1. YFeC (P4$_2$/mmc), La replacing Y, 1 in 8: r2SCAN substitution energy 0.77 eV